First-principles data

When the surface reaction SiHF2_ads → SiHF_ads + F_ads on single-crystal Rh(100) is calculated with harmonic transition-state theory on optB88-vdW//rev-vdW-DF2 (remark: the same calculation in rev-vdW-DF2 missed its lab check on barriers; only an estimate, as no saddle converged; a reactant or product has no intact minimum; further bonds break past the saddle), the log10 of the rate constant of the forward reaction in s⁻¹ at 200 °C is 10.0, the log10 of the rate constant of the forward reaction in s⁻¹ at 300 °C is 10.4 and the log10 of the rate constant of the forward reaction in s⁻¹ at 400 °C is 10.6.

When a Ga atom (bonded to 5 O; 3.72 Å from the defect) at an O vacancy (charge +2; the missing O was bonded to 1 In, 1 Ga and 2 Zn; nearest metals Ga at 1.9 Å, Zn at 2.3 Å, Zn at 2.3 Å, In at 2.8 Å and Zn at 3.4 Å) in amorphous mixed oxide of indium, gallium and zinc in the atomic proportions 1:3:2 is calculated with r²SCAN (remark: not checked against measurements; a learned potential made the glass; without the cell's charged background, about 0.2 eV higher per unit of positive charge; with the core hole its sign may differ), the Ga 1s binding energy shift in the initial-state approximation, relative to the Ga mean in the pristine film is 0.09 eV and the ΔE_B(Ga 1s, initial state) with respect to the same site in the defect-free cell is -0.09 eV.

We ran r²SCAN on HSE06 geometries on the complex formed by Y incorporated on the Al sublattice and a native O interstitial in α-Al2O3 (charge -1, spin 1/2, about C1 symmetry, nucleus: Al with 6 O at 1.84 to 2.02 Å, 1.84 Å from the atom with the most spin) (remark: this charge is never the stable one; the isotropic part lacks core polarization) and found that its a_iso(²⁷Al) is -15.0 MHz and its ²⁷Al dipolar hyperfine coupling b (A_∥ = a_iso + 2b) is 0.94 MHz.

We ran r²SCAN on Ru hopping along the coincidence-site interface of Rh(111) with Si-terminated cubic 3C-SiC(111) (4:3 surface unit cells, twist angle 30°, in-plane strain in SiC of 0.7% and 0.7%) (remark: this method missed its lab check; an idealized interface) and found that its [-101] diffusion activation energy, migration plus any defect formation is 3.48 eV and its [1-21] diffusion activation energy, migration plus any defect formation is 3.48 eV.